Computed values

Calculations on ordered CoAs0.5P0.5 (Pmc21, No. 26) with HSE yield a largest magnitude of the magnetisation integrated over one Co-centred atomic sphere of 0.64 μ_B.
With r²SCAN, we obtain for CaOsSi (P4/nmm, No. 129) an electronic density of states at the Fermi level N(E_F) of 0.38 per eV per atom.
With r²SCAN, we obtain for Y3ScSn2C (Immm) an average Bader volume of Y of 17.1 Å^3, an average Bader volume of Sc of 11.8 Å^3, an average Bader volume of Sn of 45.6 Å^3 and an average Bader volume of C of 18.1 Å^3.
With r²SCAN, we obtain for Ca2Ni3Ge5 (Ibam, No. 72) a shortest Ni–Ge bond length of 2.34 Å and a shortest Ca–Ge bond length of 2.92 Å.
With HSE, we obtain for AgAlSiSe4 (I-4) a calculated energy band gap of 2.9 eV.
With r²SCAN, we obtain for Nb6CP2 (C2/m) an elastic modulus c46 of -0.8 GPa.
With r²SCAN, we obtain for the Mössbauer hyperfine parameters of 121Sb in Cs3CmSb2O6 (P-3m1, No. 164) a chemical isomer shift of antimony with respect to InSb of 0.46 mm/s, a Sb quadrupole interaction eQV_zz of 12.67 mm/s, a zz component of the Sb electric-field-gradient tensor in its principal axis system of -28.9 ×10²¹ V/m² and a quadrupole asymmetry parameter for antimony of 0.00.
With r²SCAN+rVV10, we obtain for Ba3Mg2Bi4 (C2/m, No. 12) a real part ε_1 of the complex permittivity for 633 nm light of 16 and an absorptive part ε_2 of the complex permittivity for 633 nm light of 8.2.
Calculations on TaZnAl4 (Pmmm) with r²SCAN yield an electronic density of states at the Fermi level N(E_F) of 0.30 per eV per atom.
With r²SCAN, we obtain for BaIr2Ge2 (P21/c, No. 14) an average volume per atom of 22 Å³/atom.
With r²SCAN, we obtain for CaPd7Ge2 (I4/mmm, No. 139) an average QTAIM charge of Ca of 1.34 e, an average QTAIM charge of Pd of -0.34 e and an average QTAIM charge of Ge of 0.52 e.
With r²SCAN + SOC, we obtain for LaCo2Ni (R3m, No. 160) a Ni orbital moment for magnetization along the c axis of 0.039 μ_B and an orbital magnetic moment of nickel with spins along the a axis of 0.041 μ_B.